crystal  symmetry  case  method  result
CoPt3GeSi3  Pm  -2% biaxial strain in the (010) plane  PBE  density of states N(E) averaged over approximately EF ± 0.2 eV 0.280 states/eV per atom; E_strain 8.578 meV per atom; avg. in-plane stress (+ = tension) -4.610 GPa
c-sodium tetraselenophosphate  -  -  PBEsol  Δn (ne − no) 0.000